First-principles data

InGaZnO₄ in a low-density amorphous state at 5.53 g/cm³, In atom (bonded to 6 O; 3.75 Å from the defect) at interstitial H (charge -1; as H on metal; nearest metals In at 1.8 Å, In at 2.3 Å, Ga at 3.2 Å, Zn at 3.5 Å and Ga at 3.5 Å); LAK on r2SCAN geometries (remark: such values missed their lab check, which had only other elements; a learned potential made the glass; usually not the lowest form at this charge; the sign means little, as η is near 1); quadrupole coupling C_Q of ¹¹⁵In 209 MHz